Calculated properties

interface between Tl(0001) and CoO-terminated delafossite-structured PtCoO2(01−11) by r2SCAN+rVV10 -> separation work 1.68 J/m^2, adhesion work (no more than twice the surface energy of the metal) 0.94 J/m^2, contact angle θ 0 degrees, interface distance d_int 1.43 Å
MoO2(010) (P21/c) on a C(0001) (P63/mmc) substrate by r2SCAN+rVV10 -> ideal work of separation (W_sep) 0.31 J/m^2, closest atomic contact across the interface 3.01 Å, contact potential difference (CPD) 1.72 eV
TiSi2(001) (Fddd) on a CsN3(110) (I4/mcm) substrate by r2SCAN+rVV10 (remark: this method failed a lab check: work of separation) -> ideal work of separation (W_sep) 0.39 J/m^2
Ag(111) (Fm-3m) on a HfIr3(111) (Pm-3m) substrate by r2SCAN+rVV10 -> ideal work of separation (W_sep) 3.22 J/m^2, closest atomic contact across the interface 2.85 Å, contact potential difference (CPD) -0.23 eV
BaZnO2(01-12) (P3121) on an AgInS2(101) (I-42d) substrate by r2SCAN+rVV10 -> ideal work of separation (W_sep) 1.26 J/m^2, closest atomic contact across the interface 2.05 Å, interface dipole (ID) -1.75 eV
TiSi2(111) (Fddd) on a HfGeO4(103) (I41/a) substrate by r2SCAN+rVV10 (remark: this method failed a lab check: work of separation) -> ideal work of separation (W_sep) 2.35 J/m^2
Ge(110) (Fd-3m) on a ZnSiAs2(110) (I-42d) substrate by r2SCAN+rVV10 -> ideal work of adhesion 2.11 J/m^2, minimum atom–atom separation across the interface 2.37 Å, interfacial dipole step Δ_dip 0.13 eV
Fm-3m Au(111) on Fd-3m HfW2(111) by r2SCAN+rVV10 -> ideal work of separation (W_sep) 4.40 J/m^2, closest atomic contact across the interface 2.68 Å, contact potential difference (CPD) 0.09 eV